| Compound | Symmetry | Case | Functional | Theoretical smallest direct gap [eV] |
|---|---|---|---|---|
| CdV2O6 | Amm2, orthorhombic | keeping the ZnV2O6 lattice | B3LYP | 3.684 |
| PtS2 | P63mc, hexagonal | - | sX-LDA | 1.506 |